Simulation summary

compound	case	theory	nearest-neighbour Ni_ads–Al_surf distance [Å]
atomic Ni adsorbed on Al/Ni-terminated NiAl(110) precovered with 12.8 Al per nm²	0.94 nm² cell	rev-vdW-DF2	2.50